Computed values

formula, symmetry, theory, "volume dependence of the magnetic moment, ∂ln m/∂ln V", bulk modulus of elasticity [GPa]
Ti2CrAu, No. 123, r2SCAN meta-GGA, 6.50, 138
Mn6CoPt, No. 123, r2SCAN meta-GGA, 0.70, 122
Fe2Ir, C2/m, r2SCAN meta-GGA, 0.51, 224
Sr7Ni, No. 15, r2SCAN meta-GGA, -0.88, 13.1
Mn8Si2B3, No. 59, r2SCAN meta-GGA, 1.10, 152
Nb2Cr2C3, No. 12, r2SCAN meta-GGA, 2.52, 226
Ti2MnFe, Fm-3m, r2SCAN meta-GGA, 2.73, 58.0
ScNi2Si3, No. 139, r2SCAN meta-GGA, 1.16, 148